* monoclinic Ga<sub>4</sub>N<sub>3</sub>As (space group Cm): LAK (remark: doubtful: it includes the strain energy of another functional's geometry) enthalpy of formation -0.30 eV per atom